Computed values

Formula	Symmetry	Case	Functional	Remark	Result
diffusion of the pair of substitutional Ge and a vacancy on Si sites along the (114)[1-10] symmetric tilt grain boundary in C11b WSi2	-	-	DFT (PBEsol)	not checked against measurements	barrier height for diffusive migration along [1-10] 1.90 eV; barrier height for diffusive migration along [22-1] 2.80 eV; migration barrier along the easiest direction, referenced to bulk 1.08 eV
m-HfO2	-	In_Hf-Li_i, charge +1, spin 1/2, about C1 symmetry, nucleus: Li with 5 O at 1.84 to 2.13 Å, 1 In at 2.36 Å and 1 Hf at 2.62 Å, part of the defect, 6.38 Å from the atom with the most spin	HSE06 hybrid DFT	-	⁷Li A-tensor eigenvalue with the smallest absolute value -0.38 MHz; intermediate-magnitude principal value of the ⁷Li hyperfine tensor 0.45 MHz; ⁷Li principal hyperfine coupling constant of largest magnitude -0.49 MHz
unmodified copper (110)	-	ordered monolayer of the phosphonic acid C4H11O3P (R-PO(OH)2 → RPO3H* + ½ H2, R = butyl)	BEEF-vdW on rev-vdW-DF2 geometries	this kind of calculation missed its lab check	grafting density giving the lowest per-molecule energy (of 3.19, 3.72 and 4.46) 3.72 molecules/nm²
gaseous Hf(OMe)4(py)	-	name: tetramethoxo(pyridine)hafnium	binary-encounter-Bethe (BEB) theory on Hartree-Fock orbitals with an ωB97M-V threshold	not checked against measurements	total EI cross section (10 eV) 0.320 Å²; total EI cross section (12 eV) 1.55 Å²; total EI cross section (15 eV) 4.44 Å²; total EI cross section (20 eV) 10.9 Å²; total EI cross section (30 eV) 21.3 Å²; total EI cross section (50 eV) 30.8 Å²
amorphous InGaZnO4 slab bearing 6.9 OH per square nanometer of surface	-	band of the antisymmetric deformation of CH3 bonded to C (6 modes per cell) at the reacting site before the step O-H* + O-SiH2(NHtBu)* → (O)2SiH2* + tBuNH2 (earlier: SiH2(NHtBu)2 binds at O-H and loses NHtBu as tBuNH2), A_cell = 1.2 nm²	DFT (PBEsol)	such values missed their lab check in r2SCAN+rVV10; one small patch, and a learned potential made the glass	intensity-weighted band centre (harmonic) 1424 cm-1
zinc-blende GaSb	F-43m	K on Ga's site	DD-RSH-CAM	a further charge may be stable	most positive stable charge 0.00 e; lower limit of the stable charge states -2 e
loss of H⁺ and H2O from the neutral complex [WOF(OH)2(H2O)2] to form [WOF(OH)3]⁻ in water	-	-	r2SCAN-D4/SMD//B3LYP-D4 with no outer waters and a literature proton hydration energy	the same calculation in ωB97M-V/SMD missed its lab check; the method's mean absolute error on like measurements is 4.0 log units	pKa (25 °C) 1.0
Al(CH3)2Cl(ad) → Al(CH3)2(ad) + Cl(ad) on Al/Ni-terminated NiAl(110) precovered with CH3 at 7.5 × 10¹⁴ cm⁻²	-	lateral cell area: 0.94 nm²	RPBE//rev-vdW-DF2	this method puts whole depositions too far uphill; an adsorbed state may be short-lived; the layer rearranges into a higher form than its reference, and a lower one may exist; the layer has a lower arrangement that the search missed	ΔE_rxn (species adsorbed separately) 0.72 eV
Ni(CH2CHCH2)2/N2O thermal ALD process for Ni on Ni(111)	-	doses: 10 Pa for 2 s then 100 Pa for 10 s, with 5 s purges	a mean-field microkinetic model on rev-vdW-DF2 (worse than guessing on published processes)	this model missed its lab check; may miss an oxide, with no Hubbard U; the model has no sink for the precursor's carbon, so any that stays limits growth; rests on which adsorbates are assumed to crowd each other; the precursor may go on decomposing, so the real window may end far lower; the film may be impure	low-temperature edge of the ALD window for temperatures scanned from 50 to 400 °C 250 °C
the reaction Si2H6* → 2 SiH3* on Si-terminated IrSi(011) (axes b < a < c) precovered with 5.1 F per nm²	-	1.57 nm² cell	rev-vdW-DF2	this method missed its lab check on clean surfaces' barriers; an adsorbed state may be short-lived; it may split as it lands; only an estimate, as no saddle converged; further bonds break past the saddle	transition-state energy relative to the adsorbed reactant 0.65 eV
4H-SiC	P63mc, No. 186	O_C-Ti_Si, 4H polytype, charge -1, spin 1/2, on the hexagonal site of C and the quasi-cubic site of Si, about Cs symmetry, nucleus: C with 3 Si at 1.84 to 1.86 Å and 1 Ti at 2.30 Å, 2.3 Å from the atom with the most spin	DD-PBE0 on HSE06 geometries	-	isotropic HFCC for ¹³C -11.1 MHz; dipolar ¹³C hyperfine coupling constant T (A∥ = a_iso + 2T) -0.55 MHz; spin density integrated over the atom's Voronoi cell 0.008 electrons
hexagonal TiB2	P6/mmm, No. 191	vacancy-mediated migration of Fe, replacing titanium, with a titanium-site vacancy as its partner	optB86b-vdW on r2SCAN geometries	the same calculation in r2SCAN missed its lab check; may not be converged with the cell's size	activation energy for diffusion with a frozen-in vacancy concentration 5.03 eV
amorphous In-Ga-Zn oxide (In:Ga:Zn = 2:1:1)	-	In atom (with a share of the trapped electrons; neighbours O at 2.19, 2.22, 2.23 and 2.27 Å; H at 2.06 Å; nearest metal In at 2.79 Å; 1.83 Å from the defect) at an O vacancy holding one H (charge -1; as H on metal; the missing O was bonded to 3 In and 1 Zn; nearest metals In at 1.8 Å, In at 2.1 Å, Zn at 2.2 Å, In at 2.3 Å and Ga at 3.2 Å)	r2SCAN ΔSCF	not checked against measurements; a learned potential made the glass; it may ionize in a larger cell; metals trap two of the electrons, and in HSE06 such forms are almost never as stable as charge +1; without the cell's charged background, about 0.2 eV higher per unit of positive charge	core-electron binding energy shift ΔCEBE of In 3d from the In mean in the defect-free film -0.67 eV
gaseous PbMe2	-	name: dimethyllead	binary-encounter-Bethe (BEB) theory on Hartree-Fock orbitals with an ωB97M-V threshold	this method missed its lab check; too low, as an outer core shell is left out	peak value of the total electron ionisation cross-section Q_ion 10.9 Å²
interstitial H near the interface of pseudomorphic Si on Si0.75Ge0.25(001)	-	4.1 Å into the Si from interface 1, bonded to 2 Si at charge +1, bonded to 1 Si at charge -1	r2SCAN meta-GGA	one site in one model; shallow levels aren't counted	equilibrium charge state with EF = E_VBM of Si0.75Ge0.25 1 e; thermodynamically stable charge state at EF = E_CBM in Si0.75Ge0.25 -1 e
aqueous conversion of [Sn(C2H7NO)(OH)(H2O)]⁺ (distorted seesaw, singlet, ligand bound by 1 alcohol OH and 1 amine N, protonated at coordinated alcohol O) to [Sn(C2H7NO)(OH)]⁺ (trigonal pyramidal, singlet, ligand bound by 1 alcohol OH and 1 amine N, protonated at coordinated alcohol O)	-	balanced by liquid water; ligand, in any protonation state: ethanolamine	r2SCAN-D4/SMD//B3LYP-D4 with no outer waters	not checked against measurements	change in standard Gibbs free energy at 25 °C 3.2 kJ mol⁻¹
the reaction RuF2* → RuF* + F* on Al/Ru-terminated RuAl(110)	-	-	rev-vdW-DF2	this method puts whole depositions too far uphill	ΔE_rxn (species adsorbed separately) -0.14 eV
wurtzite GaN	P63mc	Ta on Ga's site, charge +1, spin 1/2, about Cs symmetry, nucleus: Ga with 4 N at 1.93 to 1.97 Å, 3.19 Å from the atom with the most spin	PBEsol on HSE06 geometries	-	e²qQ/h for ⁶⁹Ga 14.0 MHz; spin density integrated over the atom's Voronoi cell 0.015 electrons
the reaction Mo(C6H6)(CO)3* → Mo(CO)3* + C6H6* on Mo(110) precovered with 11.4 H per nm²	-	1.75 nm² cell	RPBE//rev-vdW-DF2	the surface itself rearranges; only an estimate, as no saddle converged	transition-state energy relative to the adsorbed reactant 4.17 eV; ETS − E(gas-phase reactant) 2.42 eV
gaseous IrCp(vtms)(CO)	-	name: carbonyl(cyclopentadienyl)(vinyltrimethylsilane)iridium	PBE0-D3(BJ)//ωB97X-D3(BJ)	not checked against measurements	IE_v 7.42 eV; ionization energy (adiabatic) 6.89 eV
amorphous oxide of In and Ga in the atomic ratio 1:2	-	Ga atom (neighbours O at 1.87, 1.92, 1.96 and 2.00 Å; H at 1.70 Å; nearest metal In at 3.05 Å; 1.7 Å from the defect) at an O vacancy with one H 2.7 Å away (charge -1; as H on metal; the missing O was bonded to 1 In and 2 Ga; the metals nearest to the vacant site are Ga at 0.8 Å, In at 2.3 Å, Ga at 2.8 Å, Ga at 3.2 Å and Ga at 3.5 Å)	HSE06 on r2SCAN geometries	such values missed their lab check; a learned potential made the glass; metals trap two of the electrons, and in HSE06 such forms are almost never as stable as charge +1	NQCC C_Q for Ga-71 29.5 MHz; η (EFG) 0.06
bare monoclinic ZrO2(-111)	-	band of the Hf-Cl stretch of Cl bonded to Hf (one mode per cell) at the reacting site before the step HfCl3* → HfCl2* + Cl* (earlier: HfCl4 dissociates at its bond to Cl), 1.3 nm² cell	r2SCAN+rVV10	not checked against measurements	infrared intensity per cell for polarization perpendicular to the surface 28 km/mol
bare Ru(0001)	-	band of the C-C stretch of CH3 bonded to C (the lower in wavenumber of 2 such; one mode per cell) at the reacting site after the step AlMe2(OiPr) → AlMe(OiPr)* + Me*, 1.0 nm² cell	rev-vdW-DF2	not checked against measurements; the product may have lower forms	infrared intensity per cell for polarization perpendicular to the surface 4.8 km/mol
glassy Ga2O3	-	Ga atom (bonded to 4 O; 3.13 Å from the defect) at an O vacancy with one H 2.1 Å away (charge -1; as H on metal; the missing O was bonded to 3 Ga; the metals nearest to the vacant site are Ga at 1.4 Å, Ga at 1.6 Å, Ga at 2.2 Å, Ga at 3.2 Å and Ga at 3.6 Å)	r2SCAN meta-GGA	such values missed their lab check; a learned potential made the glass; metals trap two of the electrons	NQCC C_Q for Ga-71 30.1 MHz; η (EFG) 0.28